Computed values

When orthorhombic Mn2Co3NiAu2N in Fmm2, #42 is calculated with OFR2 (remark: doubtful: it includes the strain energy of another functional's geometry), the energy of mixing from Mn2Ni4Au2N and Mn2Co4Au2N in the I4/mmm structure is 6.248 meV/atom.